## SnSSe-on-GaSe heterobilayer in the AbbA CbA stacking, SnSSe planes S-Sn-Se bottom to top, stacking sequence read from the bottom up, capital letters denote anions, lattice-matched by strain
LDA results
remark: not checked against measurements
total energy minus that of the AbbA BaC structure: -10.17 meV per unit cell
vdW gap d_vdW (atomic plane to atomic plane): 2.825 Å
electrostatic potential difference (vacuum above minus vacuum below): 115.3 mV
rigid-layer shear mode frequency: 19.7 cm^-1
wavenumber of the rigid-layer breathing mode: 27.6 cm^-1

## antiparallel-stacked bilayer of ZnBr₂ in the CdI₂ structure on GaSe, AbbA AcB configuration, stacking sequence read from the bottom up, capital letters denote anions, lattice-matched by strain
LDA results
remark: not checked against measurements
total energy minus that of the AbbA BaC structure: 48.27 meV per unit cell
vdW gap d_vdW (atomic plane to atomic plane): 3.795 Å
electrostatic potential difference (vacuum above minus vacuum below): 32.2 mV

## a bilayer of HfSSe (S-Hf-Se from the bottom) on GaSe midway between AbbA BaC and AbbA CbA stacking, sites lettered from the bottom, anions in capitals, strained to a common lattice
LDA results
remark: not checked against measurements
total energy minus that of the AbbA BaC structure: 4.64 meV per unit cell
vdW gap d_vdW (atomic plane to atomic plane): 3.099 Å
electrostatic potential difference (vacuum above minus vacuum below): -125.3 mV